crystal  symmetry  method  bulk modulus [GPa]
monoclinic La$_2$NiO$_6$Rh  P2$_1$/c, monoclinic  r²SCAN  167
rhombohedral Ni$_3$RhY$_2$  R$\bar{3}$m, rhombohedral  r²SCAN  138
Li2CdSnSe4  Pmn21  r2SCAN+rVV10  35
monoclinic CdO$_3$Zn$_2$  Cc, monoclinic  r²SCAN  133